Simulation summary

Formula  Case  Method  Remark  Energy of the transition state less that on the clean surface, both relative to the gas [eV]
decomposition of surface-bound RuOF4 to surface-bound RuOF3 and F on Ru(0001) with 23.6 coadsorbed B atoms per nm²  1.02 nm² of surface per periodic cell  rev-vdW-DF2  this method missed its lab check on clean surfaces' barriers; the layer has a lower arrangement that the search missed; the search may have missed a lower arrangement of the layer; it binds differently on the clean surface  -0.07
the reaction Ti(N(CH3)2)4* → Ti(CH3NCH2)(N(CH3)2)3* + H* on Si-terminated C54-TiSi2(111) precovered with 5.5 I per nm²  1.82 nm² cell  rev-vdW-DF2  this method missed its lab check on clean surfaces' barriers; the barrier may be too high, as the path starts above the reactants' lowest state; it binds differently on the clean surface  0.66
O-precovered Ir(211) (9.1 × 10¹⁴ O cm⁻²): H2* → 2 H*  1.09 nm² of surface per periodic cell  r²SCAN+rVV10//rev-vdW-DF2  the same calculation in rev-vdW-DF2 missed its lab check on clean surfaces' barriers; the layer has a lower arrangement that the search missed; the search may have missed a lower arrangement of the layer; the saddle is mainly another motion than the bond's breaking; the clean surface's value is doubtful; the top lies below the separated reactants or products  -0.13
the reaction Si2H6* → 2 SiH3* on Si-terminated IrSi(011) (axes b < a < c) precovered with 4.4 PF3 per nm²  1.57 nm² cell  r²SCAN+rVV10//rev-vdW-DF2  the same calculation in rev-vdW-DF2 missed its lab check on clean surfaces' barriers; only an estimate, as no saddle converged; it binds differently on the clean surface; the clean surface's value is doubtful; further bonds break past the saddle  0.87
conversion of adsorbed Rh(acac)3 into adsorbed Rh(acac)2 plus adsorbed acac on Rh(211) covered beforehand with 0.6 CH3 per nm²  1.78 nm² cell, acac: acetylacetonate  rev-vdW-DF2  this method missed its lab check on clean surfaces' barriers; DFT didn't follow the whole path; the clean surface's value is doubtful  -0.10
the reaction Co(CO)3(NO)* → Co(CO)3* + NO* on Al/Co-terminated CoAl(110) precovered with 4.4 CO per nm²  0.91 nm² cell  RPBE//rev-vdW-DF2  the saddle has no imaginary mode on a rigid slab; the clean surface's value is doubtful  0.93
dissociation of adsorbed CoH(PF3)4 into adsorbed CoH(PF3)3 and PF3 on the Co/Si-terminated CoSi(100) surface bearing 5.1 CH3 per nm²  1.56 nm² of surface per periodic cell  RPBE//rev-vdW-DF2  only an estimate, as no saddle converged; the clean surface's value is doubtful  1.89
the reaction SiH2Cl2* → SiH2Cl* + Cl* on Si-terminated TaSi2(10-12) precovered with 6.5 I per nm²  1.53 nm² cell  rev-vdW-DF2  this method missed its lab check on clean surfaces' barriers; the layer rearranges into a higher form than its reference, and a lower one may exist; the search may have missed a lower arrangement of the layer; it binds differently on the clean surface  2.24
reaction Cu(hfac)(vtms)* → Cu(vtms)* + hfac* on Al-terminated θ-CuAl2(001) precovered with 13.7 H per nm²  1.83 nm² cell, hfac: hexafluoroacetylacetonate, vtms: vinyltrimethylsilane, SiC5H12  optB88-vdW//rev-vdW-DF2  the same calculation in rev-vdW-DF2 missed its lab check on clean surfaces' barriers; the surface itself rearranges; the layer rearranges into a higher form than its reference, and a lower one may exist; may include a further rebuilding of the surface; it binds differently on the clean surface  0.48
the reaction Mo((CH3)3CN)2(N(CH3)2)2* → Mo((CH3)3CN)2(CH3NCH2)(N(CH3)2)* + H* on Mo(321) precovered with 16.2 B per nm²  1.67 nm² cell  RPBE//rev-vdW-DF2  the barrier may be far too high, as the path may not begin at the reactant's lowest pose; only an estimate, as no saddle converged; the clean surface's value is doubtful  0.69
step SiH3Cl* → SiH3* + Cl* on EtCp-precovered NiSi(111) (Ni/Si termination, 1.9 EtCp nm⁻²)  1.54 nm² of surface per periodic cell  rev-vdW-DF2  this method missed its lab check on clean surfaces' barriers; the clean surface was searched harder than the layer; it binds differently on the clean surface; the clean surface's cell may differ in width  -0.51
reaction Sc(Me-amd)Cp2* → ScCp2* + Me-amd* on Al/Sc-terminated Al3Sc(111) precovered with 2.0 Me-amd per nm²  2.03 nm² cell, Me-amd: N,N'-dimethylacetamidinate  RPBE//rev-vdW-DF2  it binds differently on the clean surface; the clean surface's value is doubtful  3.47
reaction Al(C2H5)3* → Al(C2H5)2* + C2H5* on Al-terminated γ-TiAl(110) precovered with 3.7 N(CH3)2 per nm²  1.37 nm² of surface per periodic cell  optB88-vdW//rev-vdW-DF2  the same calculation in rev-vdW-DF2 missed its lab check on clean surfaces' barriers; the barrier may be far too high, as the path may not begin at the reactant's lowest pose; the layer rearranges into a higher form than its reference, and a lower one may exist; getting through the layer probably has a higher barrier; it binds differently on the clean surface  1.03
dissociation of adsorbed Mo(C6H6)2 into adsorbed Mo(C6H6) and C6H6 on the Si-terminated (112) surface of tetragonal MoSi2 carrying 19.4 Mo atoms per nm²  1.65 nm² of surface per periodic cell  rev-vdW-DF2  this method missed its lab check on clean surfaces' barriers; the barrier may be far too high, as the path may not begin at the reactant's lowest pose; the surface itself rearranges; the clean surface's value is doubtful; only an estimate, as no saddle converged; it binds differently on the clean surface  -5.78
reaction Ni(dmap)2* → Ni(CH3N(CH3)CH2C(CH3)O)(dmap)* + H* on Al/Ni-terminated NiAl(110) precovered with 21.9 Ni per nm²  1.64 nm² cell, dmap: 1-dimethylamino-2-propoxide  RPBE//rev-vdW-DF2  may include the slab's own magnetism; the clean surface was searched harder than the layer; it binds differently on the clean surface  -1.04
reaction SiH2Cl2* → SiHCl2* + H* on Si-terminated CoSi2(111) precovered with 3.6 CO per nm²  1.12 nm² of surface per periodic cell  optB88-vdW//rev-vdW-DF2  the same calculation in rev-vdW-DF2 missed its lab check on clean surfaces' barriers; the clean surface's value is doubtful; it binds differently on the clean surface  0.38
HCN* → CH* + N* on Si-terminated NbSi2(10-12) with 3.9 Si/nm² preadsorbed  1.53 nm² of surface per periodic cell  rev-vdW-DF2  this method missed its lab check on clean surfaces' barriers; the search may have missed a lower arrangement of the layer; the clean surface was searched harder than the layer  0.79
reaction Ru(Me-amd)2(CO)2* → Ru(Me-amd)2(CO)* + CO* on Al-terminated RuAl(100) precovered with 4.3 C2H5 per nm²  1.61 nm² cell, Me-amd: N,N'-dimethylacetamidinate  r²SCAN+rVV10//rev-vdW-DF2  the same calculation in rev-vdW-DF2 missed its lab check on clean surfaces' barriers; it binds differently on the clean surface  1.94
SiHI2* dissociation into SiI2* and H* on Si-terminated Mo3Si(110) with 14.8 preadsorbed N atoms per nm²  1.35 nm² of surface per periodic cell  r²SCAN+rVV10//rev-vdW-DF2  the same calculation in rev-vdW-DF2 missed its lab check on clean surfaces' barriers; the layer has a lower arrangement that the search missed; the surface itself rearranges; counts from the reactant's rearranged layer; the top may be too high, as its layer is in a higher form than the reactant's; may include a further rebuilding of the surface; the top lies below the separated reactants or products  0.82
decomposition of surface-bound Pt(CH2CHCH2)2 to surface-bound Pt(CH2CHCH2)(CH2CHCH) and H on Si-terminated PtSi(011) (b < a < c) bearing an Si precoverage of 15.8 per nm²  1.58 nm² of surface per periodic cell  rev-vdW-DF2  this method missed its lab check on clean surfaces' barriers; the surface itself rearranges; the layer rearranges into a higher form than its reference, and a lower one may exist; the search may have missed a lower arrangement of the layer; it binds differently on the clean surface  1.40